Calculated properties

monoclinic Pd3Au4Cu (C2/m, No. 12), (010) surface plane, film thickness 6.0 Å; DFT-LDA; calculated E_gap 0.00 eV
monoclinic SnSi7 (P21/m, No. 11), neutral Cu at an interstitial site, 32 atoms per supercell; TM; density of states within about 0.4 eV of the Fermi energy 0.159 states/eV per atom
Fe3N2 (Pnma); HISS; net spin moment 1.97 μB/atom
rhombohedral Ag7In6 (R-3m, No. 166); DFT-LDA (remark: doubtful); density of states within about 0.4 eV of the Fermi energy 0.351 states/eV per atom
Sr2ZnGa4Ge3 (P-4m2), neutral Zn interstitial, 40-atom cell, from the pure elements; r²SCAN; defect formation enthalpy ΔHf 1.98 eV
trigonal Mg3ZrCu8 (P3m1, No. 156), Fe incorporated on the Cu sublattice (site 1 of 4), substitution level 1/24; HSE; density of states within about 0.4 eV of the Fermi energy 0.358 states/eV per atom; spin polarization ratio near the Fermi energy -0.47 %; total magnetization of the cell 2.789 Bohr magnetons; max. atomic spin moment ms 3.068 Bohr magnetons
monoclinic Ta2CrSe6 (C2/m, No. 12); DFT-LDA; density of states within about 0.2 eV of the Fermi energy 0.377 states/eV per atom; spin polarization ratio near the Fermi energy -38.11 %; max. atomic spin moment ms 2.703 Bohr magnetons
tetragonal RaBe2P2 (I4/mmm, No. 139), (100) surface plane, film thickness 9.4 Å; GGA-PBEsol (remark: doubtful: the gap is so narrow that the bands may be crossed or inverted); calculated lowest direct band-gap energy E_dir 0.112 eV
orthorhombic BeZnTe2 (Pna21, No. 33), (010) surface plane, film thickness 8.2 Å; rSCAN; calculated lowest direct band-gap energy E_dir 2.890 eV
orthorhombic Rh2SnPb3 (Fmm2, No. 42); OFR2; density of states within about 0.4 eV of the Fermi energy 0.538 states/eV per atom
cubic NiAlP (F-43m, No. 216), (110) surface plane, film thickness 11.5 Å; GGA-PBEsol; density of states within about 0.2 eV of the Fermi energy 0.206 states/eV per atom
L12-ordered Fe3Pt, Sn incorporated on the Fe sublattice, substitution level 1/24; HSE (remark: doubtful: the cells may differ in a second way, such as a distortion that only some of them made, so their differences needn't come from the stated change); density of states within about 0.4 eV of the Fermi energy 0.372 states/eV per atom; spin polarization ratio near the Fermi energy -42.78 %; total magnetization of the cell 74.29 Bohr magnetons; max. atomic spin moment ms 3.469 Bohr magnetons